Simulation summary

1. trigonal La3Mg2Ga [P-3m1], on the lattice of La3In2Ga: DFT-PBEsol average distance from each atom to its closest neighbor 3.284 Å, avg. NN distance at the Mg site (14 neighbors) 3.539 Å